1. zinc-blende AlAs in F-43m, Ti on Al's site, net spin 0 μB at charge +1 and 1 μB at charge 0: DD-r2SCAN (remark: such values missed their lab check) Franck–Condon energy EFC in final charge state +1, from the ground-state geometry of initial charge state 0 0.18 eV, Huang–Rhys factor in charge state +1, starting from the geometry of charge state 0 6.3, effective harmonic phonon energy of the q = +1 potential energy curve in the +1/0 configuration coordinate diagram 26 meV, Franck–Condon energy EFC in final charge state 0, from the ground-state geometry of initial charge state +1 0.18 eV, Huang–Rhys factor in charge state 0, starting from the geometry of charge state +1 6.4, effective harmonic phonon energy of the q = 0 potential energy curve in the +1/0 configuration coordinate diagram 26 meV
2. the reaction CH4* → CH3* + H* on Ru(10-15) precovered with 7.4 CH3 per nm², 1.35 nm² cell: harmonic transition-state theory on optB88-vdW//rev-vdW-DF2 (remark: the same calculation in rev-vdW-DF2 missed its lab check on clean surfaces' barriers) log10 of the forward rate constant in s⁻¹ at 200 °C 0.7, log10 of the forward rate constant in s⁻¹ at 300 °C 2.5, log10 of the forward rate constant in s⁻¹ at 400 °C 3.7, log10 of the reverse rate constant in s⁻¹ at 300 °C, per site at unit coverages 10.1, base-10 logarithm of the reaction probability per incident gas molecule at 300 °C, if not blocked by the layer -8.7
3. amorphous In-Zn oxide (In:Zn = 1:3), O atom (of those within 4 Å) whose 1s level changes most at an O vacancy holding one H (charge +1): HSE06 on r2SCAN geometries (remark: such values missed their lab check; a learned potential made the glass; some sites aren't minima in HSE06; some sites include a lasting rearrangement of the glass) average absolute quadrupolar coupling constant C_Q of O-17, 4 sites bonded to 4 Zn 2.69 MHz
4. a-HfO2 with 6.7 surface OH sites per nm², band of the torsion of OH bonded to Hf (one mode per cell) at the reacting site before the step O-H* + MoO2Cl2 → O-MoO2Cl* + HCl, 1.2 nm² surface cell: DFT (PBEsol) (remark: such values missed their lab check in r2SCAN+rVV10; one small patch, and a learned potential made the glass) band position (harmonic approximation) 706 cm^-1
5. reaction TiCpCl3* + H* → TiCpCl2* + HCl* on Si/Ti-terminated Ti5Si3(0001): harmonic transition-state theory on r2SCAN+rVV10//rev-vdW-DF2 (remark: the same calculation in rev-vdW-DF2 missed its lab check on barriers; run without spin, with rev-vdW-DF2's change with spin added; the program warned about an electronic state; the path's real top is probably higher; only an estimate, as no saddle converged) log10 of the forward reaction rate per site in s⁻¹ at unit coverages and 200 °C -5.0, log10 of the forward reaction rate per site in s⁻¹ at unit coverages and 300 °C -1.7, log10 of the forward reaction rate per site in s⁻¹ at unit coverages and 400 °C 0.7
6. α-cristobalite SiO2(101) with 4.9 single silanols per nm², reaction O-VCl3* + H2O + H2O → O-VCl2(OH)* + HCl + H2O (co-reactant's ligand exchange; following O-H* + VCl4 → O-VCl3* + HCl; the grafted V is bonded to one O and one OH of the surface), 1.63 nm² cell: HSE06-D3(BJ)//r2SCAN+rVV10 with a CCSD(T) cluster correction (remark: not checked against measurements) energy of co-adsorbing both molecules ahead of reaction (negative when bound) -1.52 eV, energy change on going from the separated reactants to the separated products -0.01 eV, pre-desorption reaction energy, from separated reactants to adsorbed products -0.58 eV, energy change on desorption of both gaseous reaction products 0.56 eV
7. the aqueous cleavage of the Ga-O bond of Ga(OH)F(H2O)-OGa(OH)2(H2O) (a cluster model of Ga2O3) by H2O2 (keeping its O-O bond), 3 further explicit waters, etchant at 1 mol/L, a path on which the metal first binds the new group: r2SCAN-D4/SMD//B3LYP-D4 (remark: this method missed its lab check; the metal has fewer neighbors than in many solids, so may react far more easily than its film; the metal may hold too few waters; ωB97M-V's barriers on metals are below measured ones; forms with a further bridge, which can be much lower, were left out) activation free energy at 25 °C (largest rise from the reactants or any earlier minimum) 35.3 kJ/mol, log10(k_Eyring/s⁻¹) per bond at 25 °C with 1 mol/L etchant 6.6
8. non-crystalline In-Ga oxide of metal composition In:Ga = 2:1, O atom (bonded to 2 In and 1 Ga; 3.27 Å from the defect) at interstitial H (charge +1; as a hydroxyl; nearest metals In at 2.5 Å, In at 2.5 Å, In at 2.8 Å, In at 3.0 Å and In at 3.1 Å): HSE06 on r2SCAN geometries (remark: such values missed their lab check; a learned potential made the glass) C_Q(¹⁷O) 3.22 MHz
9. amorphous Ga2O3, O atom (bonded to 3 Ga at 1.84 to 1.94 Å) (the 2nd highest in coupling of 3 such), defect-free, quenched sample 5: r2SCAN with semicore states (remark: such values missed their lab check; a learned potential made the glass) C_Q(¹⁷O) 4.21 MHz
10. monoclinic HfO2(001) slab confined between the (001) faces of two Ti3AlC electrodes, Hf atom (bonded to 7 O at 2.02 to 2.32 Å; bonded to the added O; 3.0 Å into the monoclinic HfO2(001) from the electrode's outer plane) at interstitial O (1.9 Å into the monoclinic HfO2(001) from the electrode's outer plane) in a stack: PBEsol ΔSCF on r2SCAN geometries (remark: atoms' shifts narrowly missed their lab check; one small model of the interface; the stack's own moments are left out; without the defect, a final state screened by an electron from the metal, up to 1 eV under the poorly screened one; a final state screened by an electron from the metal, up to 1 eV under the poorly screened one; the frozen core made Hf's shifts 21% too large in test molecules) Hf 4f chemical shift relative to the same atom in the absence of the defect 0.16 eV, Hf 4f initial-state shift referenced to the same atom without the defect 0.01 eV, final-state term of ΔEB(Hf 4f) relative to the same atom in the defect-free model 0.15 eV
11. reaction SiH2I2* → SiH2I* + I* on Si-terminated NiSi2(111) precovered with 5.2 CH2CHCH2 per nm², supercell area of 1.15 nm²: rev-vdW-DF2 (remark: this method missed its lab check on clean surfaces' barriers; the layer has a lower arrangement that the search missed; the barrier may be too high, as the path starts above the reactants' lowest state; the surface itself rearranges; the layer rearranges into a higher form than its reference, and a lower one may exist; the search may have missed a lower arrangement of the layer; only an estimate, as no saddle converged; it binds differently on the clean surface) coverage-induced shift of the transition-state energy from its clean-surface value, both relative to the gas phase 1.53 eV
12. the reaction cyclo[C(CH2CH3)CH(O)CHCHCH]* → cyclo[C(CHCH3)CH(O)CHCHCH]* + H* on Rh(100): harmonic transition-state theory on r2SCAN+rVV10//rev-vdW-DF2 (remark: the same calculation in rev-vdW-DF2 missed its lab check on barriers) log10 of the forward rate constant in s⁻¹ at 200 °C 9.2, log10 of the forward rate constant in s⁻¹ at 300 °C 9.9, log10 of the forward rate constant in s⁻¹ at 400 °C 10.3, log10 of the reverse rate constant in s⁻¹ at 300 °C, per site at unit coverages 6.8
13. RuCp2 adsorbed on GaN(0001), with H on three in four of the top Ga atoms, coverage 0.95 per nm², intact: r2SCAN+rVV10 in VASP (remark: not checked against measurements; the slab has an unscreened polarization field; a bond of the surface opens) adsorption energy (negative if bound) -0.93 eV
14. InSb, Pd in an interstitial position, growth conditions chosen to minimise the dopant's formation energy, Pd chemical potential -0.9 eV referenced to the element: r2SCAN+rVV10 with HSE06 band edges (remark: an unsure finite-size correction; a lower state may be missing; the defect may not keep this charge in a larger cell; not checked against measurements) energy of formation for net charge +3 with the electron chemical potential at the VBM 2.24 eV, energy of formation for net charge +2 with the electron chemical potential at the VBM 1.55 eV, energy of formation for net charge +1 with the electron chemical potential at the VBM 1.41 eV
15. antipolar Pbca ZrO2 co-doped with 6.25% Al on the cation sublattice and 3.12% H on the anion sublattice, zero external stress, random alloy modelled by one Zr30Al2O62H2 SQS: r2SCAN+rVV10 effective coordination number (ECN) of O 3.4, average bond length of O 2.128 Å
16. wurtzite GaN with 12.5% Mg and 4.17% W on the cation sublattice, zero external stress, random alloy modelled by one Ga40Mg6W2N48 SQS: r2SCAN+rVV10 average Born dynamical charge of Ga transverse to the c axis 2.68 e, average Born effective charge of Ga, ∥ c 2.80 e, average Born dynamical charge of Mg transverse to the c axis 1.88 e, average Born effective charge of Mg, ∥ c 2.07 e, average Born dynamical charge of W transverse to the c axis 3.30 e, average Born effective charge of W, ∥ c 4.26 e
17. Ag at the Σ3 (111)[1-10] STGB in bcc W, taking the place of tungsten atoms, 2.87 solute atoms per square nanometre: r2SCAN + Landauer transport (remark: this method missed its lab check on pure metals' clean boundaries; the functionals differ widely on the added resistance; may not be converged) impurity-induced excess boundary resistance (resistance × area) 0.14 fΩ m², specific resistance (resistance × area) 1.61 fΩ m², average reflection probability R 57.7 %, areal Landauer conductance 0.3579 ×10¹⁵ S/m²
18. V_Si near the fully strained Si0.5Ge0.5/Si(001) heterointerface, 7.5 Å into Si from interface 1, 4-fold Si-coordinated site: r2SCAN meta-GGA (remark: one site in one model; the same calculation in HSE06 missed its lab check) 0/-1 CTL relative to the Si0.5Ge0.5 VBM 0.04 eV, -1/-2 CTL relative to the Si0.5Ge0.5 VBM 0.16 eV
19. hydroxylated hexagonal La2O3(0001) at a coverage of 10.0 OH per nm², band of the Mo-O stretch of OH bonded to two La and Mo (one mode per cell) at the reacting site after the step O-H* + MoO2Cl2 → O-MoO2Cl* + HCl, 1.2 nm² surface cell: r2SCAN+rVV10 (remark: one of several forms of this termination; the product may have lower forms) average length of the bonds undergoing the stretching vibration 2.077 Å, k∥ (Cartesian, interatomic, along the bond) 7.9 eV/Å², assigned motion's contribution to the vibrational band 69 %
20. β-Si3N4(0001) functionalized with NH2 at 6.0/nm² and NH at 6.0/nm², band of the rock of NH2 bonded to Si (mixed with the Si-N stretch of NH2 bonded to Si; one mode per cell) at the reacting site after the step N-MoCl4* + NH3 → N-MoCl3(NH2)* + HCl (earlier: MoCl5 binds at N-H and loses Cl as HCl; one surface proton had also moved), 1.5 nm² surface cell: DFT (PBEsol) (remark: such values missed their lab check in r2SCAN+rVV10; the product may have lower forms) band position (harmonic approximation) 879 cm^-1
21. non-crystalline Ga-Zn oxide of metal composition Ga:Zn = 2:1, O atom (bonded to 2 Ga and 1 Zn at 1.83 to 2.13 Å), defect-free, melt-quenched sample 3: LAK on r2SCAN geometries (remark: such values missed their lab check; a learned potential made the glass; the sign means little, as η is near 1) C_Q(¹⁷O) -4.50 MHz
22. gaseous IrI(CO)2, name: dicarbonyliodoiridium: G0W0@ωB97X-D3(BJ)//ωB97X-D3(BJ) (remark: not checked against measurements) binding energy of the occupied level numbered 7 from the HOMO, degenerate sets counted once 12.3 eV, binding energy of the occupied level numbered 8 from the HOMO, degenerate sets counted once 16.3 eV, binding energy of the occupied level numbered 9 from the HOMO, degenerate sets counted once 16.7 eV, binding energy of the occupied level numbered 10 from the HOMO, degenerate sets counted once 17.3 eV, binding energy of the occupied level numbered 11 from the HOMO, degenerate sets counted once 19.6 eV, binding energy of the occupied level numbered 12 from the HOMO, degenerate sets counted once 20.1 eV
23. gas-phase dissociation Hf(OMe)4(PMe3) → Hf(OMe)3(PMe3) + OCH3: ωB97M-V//ωB97X-D3(BJ) (remark: not checked against measurements) 0 K bond dissociation energy 5.04 eV
24. amorphous In-Ga-Zn oxide (In:Ga:Zn = 3:1:1), O atom (bonded to 1 In and 2 Ga; 2.97 Å from the defect) at interstitial H (charge -1; as H on metal; nearest metals In at 1.9 Å, In at 1.9 Å, Ga at 3.2 Å, Ga at 3.3 Å and Ga at 3.3 Å): LAK on r2SCAN geometries (remark: such values missed their lab check; a learned potential made the glass; usually not the lowest form at this charge) C_Q(¹⁷O) 4.10 MHz